Calculated properties

Compound	Space group	Case	Method	Specific surface energy [J/m²]
Ti2NbAl3 (100)	No. 65	t_film = 9.9 Å	r²SCAN	1.85